1. free-standing (011) slab of polar orthorhombic (Pca21) Hf0.5Zr0.5O2 with 8 cation layers, polar axis: c, cation order: alternating Hf/Zr planes, cell: 1×2 (75 Å²), adsorbates per cell: 1 OH⁻ (positive face) and 1 H⁺ (negative face): one-shot HSE06 on r2SCAN+rVV10 orbitals and geometries (remark: not checked against measurements; sensitive to the arrangement of H; the k-mesh can miss a band edge) ionization energy (IE) of the surface toward which the polarization points 6.74 eV, ionization potential of the negatively polarized surface 7.37 eV, EA of the positively polarized surface 1.98 eV, EA (negative polar face) 2.62 eV, calculated band gap Eg (counting any surface states) 4.76 eV
2. free-standing (001) slab of polar orthorhombic (Pca21) HfO2 with 6 cation layers, P along [001], 1×2 supercell, 2 each of OH⁻ on the (+) polar surface and H⁺ on the (−) polar surface, Hf-site doping with 2 In plus 1 O vacancy per 52 Å² supercell, In in cation layer 1 counted from the (+) surface: one-shot HSE06 on r2SCAN+rVV10 orbitals and geometries (remark: not checked against measurements; includes a lasting rearrangement of the host; sensitive to the arrangement of H; the k-mesh can miss a band edge) ionization energy (IE) of the surface toward which the polarization points 8.22 eV, ionization potential of the negatively polarized surface 6.44 eV, EA of the positively polarized surface 3.76 eV, EA (negative polar face) 1.98 eV, calculated band gap Eg (counting any surface states) 4.46 eV
3. free-standing cubic (P-43m) ZrO2(111) slab with 5 cation layers, double-sided H2O adsorption, 2 per side per 45 Å² cell: one-shot HSE06 on r2SCAN+rVV10 orbitals and geometries (remark: not checked against measurements; the film left that phase as it relaxed, and what it became depends on the search; sensitive to the arrangement of H; the k-mesh can miss a band edge) E_vac − E_VBM at the surface with the higher E_vac 7.57 eV, IE (lower-E_vac face) 7.33 eV, higher-vacuum-level-side electron affinity 1.74 eV, EEA on the low-vacuum-level side of the slab 1.50 eV, calculated band gap Eg (counting any surface states) 5.83 eV
4. free-standing (110) film of 11 cation layers cut from zinc blende (F-43m) GaN, clean slab, indexed to a 4.5 × 4.5 × 4.5 Å bulk cell: one-shot HSE06 on r2SCAN+rVV10 orbitals and geometries (remark: this method missed its lab check; the k-mesh can miss a band edge) ionisation energy from the bulk band edge (mean of both faces) 6.69 eV
5. freestanding anatase-phase (I41/amd) TiO2 nanosheet with (110) faces and 10 cation layers, nothing adsorbed on either face: r2SCAN+rVV10 (remark: not checked against measurements; the k-mesh can miss a band edge) IP (average of both sides) 7.29 eV, mean electron affinity of the two faces 4.49 eV, calculated band gap Eg (counting any surface states) 2.80 eV
6. a free-standing (001) film of 6 cation layers cut from polar orthorhombic (Pca21) HfO2, polar axis c, with 1 × (O²⁻ added on the positive face and O²⁻ taken off on the negative face) per 26 Å² cell, faces named by its polarization as cut: HSE06 on r2SCAN+rVV10 geometries (remark: not checked against measurements; the film left that phase as it relaxed, and what it became depends on the search; the k-mesh can miss a band edge) ionization energy (IE) of the surface toward which the polarization points 8.14 eV, ionization potential of the negatively polarized surface 8.14 eV, EA of the positively polarized surface 2.83 eV, EA (negative polar face) 2.83 eV, calculated band gap Eg (counting any surface states) 5.30 eV
7. a free-standing (01-12) film of 8 cation layers cut from α (corundum, R-3c) Al2O3, indexed on a 4.8 × 4.8 × 13.0 Å cell, bare: one-shot HSE06 on r2SCAN+rVV10 orbitals and geometries (remark: this method missed its lab check; the k-mesh can miss a band edge) ionisation energy from the bulk band edge (mean of both faces) 8.10 eV
8. a free-standing (110) film of 8 cation layers cut from cubic (fluorite, Fm-3m) CeO2, with 2 × (O replaced by 2 F) on each face per 42 Å² cell: one-shot HSE06 on r2SCAN+rVV10 orbitals and geometries (remark: this method missed its lab check; the k-mesh can miss a band edge) ionisation energy from the bulk band edge (mean of both faces) 9.98 eV
9. 10-cation-layer free-standing (11-20) slab of hexagonal wurtzite ZnO (P63mc), uncapped, biaxial strain: -2%: one-shot HSE06 on r2SCAN+rVV10 orbitals and geometries (remark: this method missed its lab check; the k-mesh can miss a band edge) ionisation energy from the bulk band edge (mean of both faces) 7.24 eV